Computed values

PBEsol predicts that the neutral V<sub>Nb</sub> defect in Al6 Nb1 W1 (space group No. 123) (32-atom supercell, referenced to the pure elements) has an energy of formation of 2.35 eV. LDA predicts that the (111) surface of cubic BaF2 (space group Fm-3m) (3.6 Å film) has an electron affinity χ of 1.71 eV. GFN1-xTB (tight binding) gives Mo2 S7 Te1 W2 (space group No. 156) (remark: doubtful: it relaxed to a cell whose proportions differ from the given one's by over 8%) a calculated largest energy gap near the Fermi level of 0.553 eV and a calculated gap between the highest occupied and lowest unoccupied levels of 0.553 eV. PBEsol gives a 2D form of Mo2 S3 Se3 W1 a mean NN distance of 2.435 Å, a thickness d from the bottommost to the topmost atom of 3.229 Å, an a-axis lattice constant of 5.551 Å, a mean nearest-neighbour (NN) distance of tungsten for a coordination number of 6 of 2.457 Å and a mean nearest-neighbour (NN) distance of molybdenum for a coordination number of 6 of 2.457 Å. PBEsol predicts that Ga1 Hg1 O4 Sc1 (space group No. 160) has a min. optical phonon freq. at Γ (imag. as negative) of 14.22 cm⁻¹. optB88-vdW predicts that ordered In<sub>0.5</sub>Ga<sub>0.5</sub>Se (space group No. 186) has a directional harmonic mean hole mass ⟨1/m<sub>h</sub>*⟩⁻¹ of 0.113 mₑ. PBE+D3(BJ) gives a 2D form of Mo1 Se1 Te1 (space group No. 164) (1-layer) a mean NN distance of 2.600 Å, a thickness d from the bottommost to the topmost atom of 3.499 Å and an a-axis lattice constant of 3.392 Å. PBE gives Mn3 Sn2 Ta2 V1 (space group No. 38) a calculated E<sub>gap</sub> of 0.00 eV. PBE+D3(BJ) predicts that 1T-TiSe<sub>2</sub> has an a-axis lattice constant of 3.482 Å, a unit-cell edge length c of 5.846 Å, a ρ of 5.569 g/cc, a mean NN distance of 2.541 Å and a mean interlayer distance of 5.846 Å. Experimentally, it has a = 3.548, c = 5.988 Å (trigonal C6, 298 K) and a density of 5.26 g/cm³ (hexagonal). PBEsol gives the Ru<sub>Co</sub> defect in Co1 Cu1 Pt1 (space group No. 156) (25% Ru-doped) a D(E) averaged from about 0.4 eV below to about 0.4 eV above E<sub>F</sub> of 1.026 states/eV per atom, a spin polarization around the Fermi energy of -36.71 %, a total magnetization of the cell of 7.014 μB and a largest on-site spin moment of 1.750 μB. SevenNet-l3i5+D3(BJ) (machine-learned potential) predicts that a 2D form of Bi1 Sb5 Se2 Te7 (space group No. 8) (1-layer) has an energy of cleavage of 0.42 J m-2. PBEsol predicts that a neutral Ge vacancy (next to 4 Ge) in SiGe (space group P3m1) (24-atom cell, Ge-rich) (remark: doubtful: it includes the strain energy of another functional's geometry) has an energy of formation of 2.58 eV. PET-OMat-S+D3(BJ) (machine-learned potential) gives the neutral V<sub>Si</sub> defect (site 1 of 2) in Mg1 N4 Si2 Zn1 (space group No. 7) (32-atom supercell, referenced to the pure elements) an energy of formation of 11.66 eV. PBE gives O4 Pt1 Ru1 (space group No. 65) a D(E) averaged from about 0.2 eV below to about 0.2 eV above E<sub>F</sub> of 0.577 states/eV per atom, a spin polarization around the Fermi energy of 26.66 % and a largest on-site spin moment of 0.334 μB. PBE+D3(BJ) gives the neutral Te<sub>Se</sub> defect (site 2 of 7) in ordered WSe<sub>1.75</sub>Te<sub>0.25</sub> (space group No. 156) (supercell of 36 atoms) an average outward displacement of the defect's nearest neighbors of 0.065 Å and a maximum host-atom displacement Δr<sub>max</sub> of 0.076 Å. PBEsol gives the (100) surface of CoNi3 (space group I4/mmm) (3.5 Å film) a D(E) averaged from about 0.2 eV below to about 0.2 eV above E<sub>F</sub> of 1.521 states/eV per atom, a spin polarization around the Fermi energy of -77.99 % and a largest on-site spin moment of 1.884 μB. PET-OMat-S (machine-learned potential) gives a Co1 Fe1 N1(100) slab (space group No. 31) (7.0 Å thick film) a surface energy per unit area of 1.63 J m-2. PBE gives an α-MoSi<sub>2</sub>(110) slab (11.4 Å thick film) a D(E) averaged from about 0.2 eV below to about 0.2 eV above E<sub>F</sub> of 0.387 states/eV per atom. PET-OMAD-S (machine-learned potential) predicts that B2 Mo1 (space group No. 194) has a formation energy of -0.42 eV/atom. Experiment gives B2 Mo1 (phase not stated) a formation enthalpy of -23 kcal/mol (298 K). LDA gives a 2D form of S3 Sb2 (space group No. 164) (N = 2 layers) an E<sub>vac</sub> − E<sub>VBM</sub> of 5.75 eV. PBE+D4 predicts that a (010)-oriented film of As1 Cd1 (about 8 Å thick, with bismuth in place of the outermost arsenic) has an E<sub>vac</sub> − E<sub>VBM</sub> of 4.02 eV. PBE gives a vacancy-ordered double perovskite Cs<sub>2</sub>PbCl<sub>6</sub>(111) slab (6.3 Å thick film) a calculated smallest valence-to-conduction band gap at the same k-point of 1.650 eV. PW91 predicts that a Ni1 Ru1(10-10) slab (space group No. 166) (4.5 Å thick film) has a work function of 4.56 eV. revPBE predicts that a Co1 Ge1 Ni1 Si1(010) slab (space group No. 26) (5.8 Å thick film) has a work function of 3.87 eV.